Simulation summary

## BeCu<sub>2</sub>SiS<sub>4</sub> (I-42m), +1% biaxial strain in the (100) plane
PET-MAD-S 1.6 (machine-learned potential) results
energy relative to the unstrained structure: 1.181 meV per atom
average of the two in-plane principal stresses (tension taken as positive): 1.141 GPa

## half-Heusler TiPdGe, -1.5% biaxial strain in the (110) plane
DFT-LDA results
energy relative to the unstrained structure: 6.941 meV per atom
average of the two in-plane principal stresses (tension taken as positive): -4.312 GPa